{"compound": "β-Cl₃CrRb", "system": "(110) surface plane, 12.0 Å film", "method": "DFT-PBEsol", "remark": "not the ground state", "electron affinity χ [eV]": 2.86}
{"compound": "LaS₂", "space_group": "Pnma", "system": "(100) surface plane, 4.0 Å film", "method": "r2SCAN+D3(BJ)-ATM", "electron affinity χ [eV]": 3.34}